First-principles data

orthorhombic CS2 (carbon disulfide) in Cmce, (001)-plane biaxial strain: -2.4% by HLE16 → E_onset (α = 10 μm⁻¹) 3.729 eV, reflectivity at 589 nm 12.59 %, refractive index n (λ = 589 nm) 2.100, imaginary part of the refractive index at 589 nm 0.000, refractive index n (λ = 193 nm) 1.027, imaginary part of the refractive index at 193 nm 0.004
orthorhombic BaSrAl4Se4Te4 in C222 by r2SCAN → E_onset (α = 10 μm⁻¹) 3.467 eV, reflectivity at 589 nm 19.72 %, refractive index n (λ = 589 nm) 2.598, imaginary part of the refractive index at 589 nm 0.000, refractive index n (λ = 193 nm) 1.887, imaginary part of the refractive index at 193 nm 2.138
orthorhombic HfGeO4 (hafnium germanate) in Cmmm by PBEsol → E_onset (α = 10 μm⁻¹) 4.854 eV, reflectivity at 589 nm 14.90 %, refractive index n (λ = 589 nm) 2.257, imaginary part of the refractive index at 589 nm 0.020, imaginary part of the refractive index at 193 nm 1.409, lowest q = 0 optical phonon frequency ν_opt (minus sign if imaginary) 132.0 1/cm
β-tungsten disilicide by SCAN → E_onset (α = 10 μm⁻¹) 1.391 eV, reflectivity at 589 nm 54.70 %, refractive index n (λ = 589 nm) 5.982, imaginary part of the refractive index at 589 nm 2.018, refractive index n (λ = 193 nm) 2.549, imaginary part of the refractive index at 193 nm 3.635; vs measured: WSi2 (C11b, I4/mmm): refractive index = 3.793 (single crystal, at 400 nm, in the basal plane, reflectivity and ellipsometry)